Computed values

At the PET-OMat-S (machine-learned potential) level, a neutral B vacancy (next to 3 As and 1 Sb) in B6P2AsSb3 (P3m1) (48-atom cell, from the pure elements) shows a defect formation energy of 1.20 eV.